Computed values

MACE-MPA-0+D3(BJ) (machine-learned potential) predicts that β-sodium tetrathioantimonate has a longitudinal speed of sound in a polycrystal of 3.715 km/s, a transverse speed of sound in a polycrystal of 1.731 km/s and an elastic Debye temperature of 206.4 K.